Calculated properties

SnTiSe2Te2 (P2/m) by rVV10 -> density of states within about 0.2 eV of the Fermi energy 0.431 states/eV per atom, Voigt–Reuss–Hill shear modulus 12.23 GPa, aggregate Young's modulus Y (VRH) 32.45 GPa, Poisson's ratio (Voigt–Reuss–Hill average) 0.327
trigonal HfZrTiTe6 (P3m1) by LDA (VWN) -> density of states within about 0.2 eV of the Fermi energy 0.419 states/eV per atom
trigonal dizirconium carbide (Zr2C) (P-31m) by rev-vdW-DF2 -> density of states within about 0.2 eV of the Fermi energy 1.032 states/eV per atom
rhombohedral BaLaTe2 (R-3m), +2% biaxial strain in the (0001) plane by PBEsol -> density of states within about 0.2 eV of the Fermi energy 0.517 states/eV per atom, mean Fermi velocity ⟨vF⟩ 5.156 10⁵ m/s, energy difference ΔE with respect to the unstrained lattice 4.735 meV per atom, average in-plane normal stress (+ tensile, − compressive) 1.030 GPa